Simulation summary

With CCSD(T)//ωB97X-D3(BJ), we obtain for gaseous CHI2 (name: diiodomethyl radical) a first adiabatic ionization energy of 7.74 eV.
Calculations on gaseous RuMeF (name: fluoro(methyl)ruthenium) with CCSD(T)//ωB97X-D3(BJ) (remark: not checked against measurements) yield a first adiabatic ionization energy of 8.54 eV and an electron affinity (vertical) of 1.74 eV.
Calculations on gaseous MnCp(OH) (name: (cyclopentadienyl)(hydroxo)manganese) with B2GP-PLYP-D3(BJ)//ωB97X-D3(BJ) (remark: not checked against measurements; spin-contaminated) yield a first adiabatic ionization energy of 7.98 eV, an adiabatic electron affinity (AEA) of 0.21 eV and an E(neutral) − E(anion) at the anion's equilibrium geometry of 0.46 eV.
With CCSD(T)//ωB97X-D3(BJ), we obtain for gaseous RhBr3 (name: rhodium tribromide) (remark: not checked against measurements; a ground state's spin is unsure; the ion may have a lower form) a first adiabatic ionization energy of 9.41 eV.
With r2SCAN-D4//ωB97X-D3(BJ), we obtain for gaseous NMe2 (name: dimethylaminyl radical) (remark: a ground state's spin is unsure; the ion is taken intact, though it has a lower isomer) a first adiabatic ionization energy of 8.61 eV.
Calculations on gaseous CHClI (name: chloroiodomethyl radical) with r2SCAN-D4//ωB97X-D3(BJ) yield a first adiabatic ionization energy of 8.04 eV.
Calculations on gaseous As(tBu)Cl2 (name: (tert-butyl)dichloroarsine) with ωB97M-V//ωB97X-D3(BJ) (remark: not checked against measurements) yield a first adiabatic ionization energy of 8.80 eV, an adiabatic electron affinity (AEA) of 1.25 eV and an E(neutral) − E(anion) at the anion's equilibrium geometry of 3.02 eV.
Calculations on gaseous ReH3 (name: rhenium trihydride) with B2GP-PLYP-D3(BJ)//ωB97X-D3(BJ) (remark: not checked against measurements; a ground state's spin is unsure) yield a first adiabatic ionization energy of 7.64 eV and an electron affinity (vertical) of 1.43 eV.
With B2GP-PLYP-D3(BJ)//ωB97X-D3(BJ), we obtain for gaseous W(NH2)3 (name: triamidotungsten) (remark: not checked against measurements; a ground state's spin is unsure) a first adiabatic ionization energy of 6.15 eV.
With ωB97M-V//ωB97X-D3(BJ), we obtain for gaseous BCpCl (name: chloro(cyclopentadienyl)boron) (remark: not checked against measurements) a first adiabatic ionization energy of 4.89 eV.
With r2SCAN-D4//ωB97X-D3(BJ), we obtain for gaseous Al(iPr)Cl2 (name: dichloro(isopropyl)aluminium) a first adiabatic ionization energy of 8.69 eV.
Calculations on gaseous F2 (name: fluorine) with r2SCAN-D4//ωB97X-D3(BJ) yield a first adiabatic ionization energy of 15.32 eV.
With B2GP-PLYP-D3(BJ)//ωB97X-D3(BJ), we obtain for gaseous CFI3 (name: fluorotriiodomethane) (remark: not checked against measurements) an AIE (cation rearranges) of 9.10 eV, an electron affinity (vertical) of 1.21 eV, an adiabatic electron affinity (AEA) of 1.94 eV and an E(neutral) − E(anion) at the anion's equilibrium geometry of 2.28 eV.
With B2GP-PLYP-D3(BJ)//ωB97X-D3(BJ), we obtain for gaseous InCl3(PH3) (name: trichloro(phosphine)indium) (remark: not checked against measurements; DFT may falsely share the charge between the ion's pieces) an adiabatic ionisation potential (AIP) for forming the cation as weakly bound fragments of 9.66 eV.
With ωB97M-V//ωB97X-D3(BJ), we obtain for gaseous PtCp (name: (cyclopentadienyl)platinum) (remark: not checked against measurements; a ground state's spin is unsure) a first adiabatic ionization energy of 6.94 eV.
Calculations on gaseous Mo(CO)5(N2) (name: pentacarbonyl(dinitrogen)molybdenum) with B2GP-PLYP-D3(BJ)//ωB97X-D3(BJ) (remark: not checked against measurements) yield a first adiabatic ionization energy of 8.32 eV, an electron affinity (vertical) of 0.29 eV, an AEA (anion consists of loosely bound fragments) of 1.09 eV and a negative-ion vertical detachment energy (ion made up of loosely held fragments) of 2.17 eV.
Calculations on gaseous AsCl2Br (name: bromodichloroarsine) with CCSD(T)//ωB97X-D3(BJ) (remark: not checked against measurements) yield a first adiabatic ionization energy of 10.13 eV, an electron affinity (vertical) of 0.27 eV, an adiabatic electron affinity (AEA) of 1.85 eV and an E(neutral) − E(anion) at the anion's equilibrium geometry of 3.86 eV.
With r2SCAN-D4//ωB97X-D3(BJ), we obtain for gaseous ZrCl2 (name: zirconium dichloride) (remark: not checked against measurements) a first adiabatic ionization energy of 7.20 eV, an electron affinity (vertical) of 1.22 eV, an adiabatic electron affinity (AEA) of 1.33 eV and an E(neutral) − E(anion) at the anion's equilibrium geometry of 1.39 eV.
Calculations on gaseous BH2(NMe2) (name: (dimethylamino)borane) with PBE0-D3(BJ)//ωB97X-D3(BJ) (remark: not checked against measurements) yield a first adiabatic ionization energy of 9.03 eV.
Calculations on gaseous Mo(CO)2(N2) (name: dicarbonyl(dinitrogen)molybdenum) with CCSD(T)//ωB97X-D3(BJ) (remark: not checked against measurements; a large triples correction; a ground state's spin is unsure) yield a first adiabatic ionization energy of 7.48 eV.
With ωB97M-V//ωB97X-D3(BJ), we obtain for gaseous BF(NH2)2 (name: diaminofluoroborane) (remark: not checked against measurements) a first adiabatic ionization energy of 9.65 eV.
With ωB97M-V//ωB97X-D3(BJ), we obtain for gaseous MoCp2Br (name: bromobis(cyclopentadienyl)molybdenum) (remark: not checked against measurements; a ground state's spin is unsure) a first adiabatic ionization energy of 6.32 eV.
With B2GP-PLYP-D3(BJ)//ωB97X-D3(BJ), we obtain for gaseous PCl2(NEt2) (name: dichloro(diethylamino)phosphine) (remark: not checked against measurements; the ion is at best metastable) a first adiabatic ionization energy of 8.33 eV.
With PBE0-D3(BJ)//ωB97X-D3(BJ), we obtain for gaseous AlH2(NEt2) (name: (diethylamido)dihydridoaluminium) (remark: not checked against measurements) a first adiabatic ionization energy of 7.78 eV.